The reaction [C2F3O2]* + MoO2Cl2 → Cl* + [C2F3O2]MoO2Cl at a full inhibitor layer of CF3COOH (bound by CF3COOH + OH* → C2O2F3* + H2O; 3.4 per nm²), less one molecule per cell, on a-SiO2 (4.1 OH/nm²) (1.45 nm² cell, gas at 10 Pa) was studied in transition-state theory on HSE06-D3(BJ)//r2SCAN+rVV10 (remark: not checked against measurements; an unconfirmed saddle; one patch of a glass that a learned potential made; the slab has a lower form; with estimated vibrations), where its log10 of the site-normalised net rate (s⁻¹) at 250 °C, parallel reactions not considered equals -9.8, its log10 of the site-normalised net rate (s⁻¹) at 400 °C, parallel reactions not considered equals -7.9 and its log10 of the site-normalised net rate (s⁻¹) at 550 °C, parallel reactions not considered equals -6.6.